When ZrMo2O8 [P-3m1] is calculated with rev-vdW-DF2, the hole mass (harmonic mean over directions) is 3.219 m_e.
When TeAsBr [P21/m] is calculated with DFT (LDA), the electron effective mass is 0.33 electron masses.
We ran WC on cubic CaFe7O12 [Im-3, #204] (remark: not the ground state) and found that its density of states within about 0.4 eV of the Fermi level is 0.813 states/eV per atom, its spin polarisation near the Fermi level is -80.89 % and its largest spin moment on one atom is 2.381 μB.
We ran SevenNet-l3i5+D3(BJ) (machine-learned potential) on tetragonal Cs2LuInI6 [P4/mmm, #123] (P4/mmm atomic arrangement with 67% mixed pairs) and found that its volume is 48.2 Å³ per atom.
When rhombohedral La2CoAg [R3m, #160] is calculated with PET-OMat-S (machine-learned potential), the bulk modulus is 43 GPa.
When monoclinic TaCu5Au4 [C2/m, #12] is calculated with EAM (force field), the lowest optical phonon at the zone centre (negative if imaginary) is 50.53 cm⁻¹.
We ran DFT (r2SCAN) on rhombohedral SnC [R-3m, #166] (at the lattice parameters of GeC) and found that its density of states within about 0.2 eV of the Fermi level is 0.112 states/eV per atom.
We ran hybrid DFT (HSE06) on MnAl2GeO6 [R3] (on the lattice of MnAl2SnO6) and found that its elastic constant C44 is 71.67 GPa, its largest spin moment on one atom is 4.370 μB, its Poisson's ratio (Hill average) is 0.271, its longitudinal speed of sound in a polycrystal is 7.874 km/s, its transverse speed of sound in a polycrystal is 4.413 km/s and its elastic Debye temperature is 680.4 K.
When rhombohedral Pb2AuO2I [R-3m, #166] is calculated with DFT (LDA), the volume is 23.7 Å³ per atom.
We ran GFN1-xTB (tight binding) on orthorhombic Si2C3 [Imma, #74] (remark: doubtful: the k-mesh, or the interpolation on it, may be too coarse) and found that its density of states within about 0.2 eV of the Fermi level is 0.211 states/eV per atom.
We ran PET-OMat-S+D3(BJ) (machine-learned potential) on α-Bi2SeO5 (+1.5% (010) biaxial strain) and found that its energy relative to the unstrained cell is 2.107 meV/atom and its mean in-plane stress, positive in tension is 1.346 GPa.
We ran Stillinger-Weber (force field) on tetragonal CdZn3S4 [I-42m, #121] and found that its bulk modulus is 79 GPa.